Computed values

| compound | symmetry | method | remark | bulk modulus [GPa] | observed |
|---|---|---|---|---|---|
| trigonal SrCa₂Sb₂ | P-3m1 | PET-OMat-S+D3(BJ) (machine-learned potential) | - | 32 | - |
| tetragonal Al₄NP₂Bi | P-4m2 | HSE06 | - | 90 | - |
| rhombohedral CaPdAuGa | R3m | PBEsol | - | 62 | - |
| GaAl2As3 | C2221 | GFN1-xTB (tight binding) | - | 63 | - |
| cubic Sr₂AgAl | Fm-3m | PBEsol | - | 33 | - |
| hexagonal Tl₃CO₃F | P6₃/m | PBEsol | - | 24 | - |
| triclinic TlGaCl₃F₃ | P1 | PET-MAD-S 1.6 (machine-learned potential) | - | 26 | - |
| tetragonal Ti₂HfNi | P4/mmm | PBEsol | - | 136 | - |
| cubic ZrRuTe | F-43m | PBEsol | - | 157 | - |
| tetragonal LaCuZnGa₂ | I-4m2 | PBEsol | - | 90 | - |
| Hf3SnO8 | P-43m | r2SCAN | - | 246 | - |
| rhombohedral Mo₃Co₃Al₂ | R32 | EAM (force field) | - | 139 | - |
| tetragonal In₄PAsBi₂ | P-42m | PBEsol | - | 46 | - |
| monoclinic NaLi₃Sr₂O₄ | Cm | r2SCAN | - | 76 | - |
| cubic MgCd₃ | Pm-3m | PBEsol | - | 57 | MgCd3 (P63/mmc): bulk modulus = 40.1 GPa (Voigt average from measured stiffnesses) |
| rhombohedral Zn₂CdTeO₆ | R3 | PBEsol | - | 151 | - |
| orthorhombic BaPtAlSn₂ | Imm2 | PBEsol | - | 72 | - |
| orthorhombic Ba₃CaTe₄ | Cmmm | PBEsol | - | 34 | - |
| tetragonal Sc₂Te | P4/nmm | r2SCAN | doubtful: it relaxed to a cell whose proportions differ from the given one's by over 8% | 33 | - |
| monoclinic Ag₂CdSnSeS₃ | Pm | PET-OMAD-S (machine-learned potential) | - | 52 | - |
| Pd3AgCu2 | P4/mmm | PBEsol | - | 172 | - |
| MnNi4Ga3 | R-3m | PBEsol | - | 176 | - |
| cubic ScNiAs | F-43m | PBEsol | - | 129 | - |
| rhombohedral VPbO₂ | R-3m | SevenNet-l3i5 (machine-learned potential) | - | 111 | - |
| tetragonal In₂Se₅ | I4/m | PET-OMAD-S (machine-learned potential) | - | 22 | - |
| trigonal YGa₄ScN₆ | P3m1 | SevenNet-l3i5 (machine-learned potential) | doubtful: the cell is unstable against strain in DFT | 154 | - |
| Mg2CdZnO4 | P-4m2 | PBEsol | - | 122 | - |
| La3GaO | Pm-3m | SevenNet-l3i5 (machine-learned potential) | - | 61 | - |
| CrRh5 | Cmmm | PET-OMat-S (machine-learned potential) | - | 215 | - |
| tetragonal Hf₃VC₂N₂ | P4mm | MACE-MPA-0 (machine-learned potential) | - | 257 | - |
| orthorhombic Ca₂AgAuCu₂Si₄ | C222 | PBEsol | - | 100 | - |
| Ag3Te2 | P-3m1 | PBEsol | - | 68 | - |